| Compound | Symmetry | Theory | Result | experiment |
|---|---|---|---|---|
| CsRbCl2 | R-3m | PBE | energy of formation -2.00 eV/atom | - |
| tetragonal thallium indium selenide | I4/mcm | HSE06 | computed least direct gap 1.13 eV | smallest direct gap 1.36 eV (TlSe type, single crystal, forbidden direct transition, extrapolated to zero pressure, optical absorption) |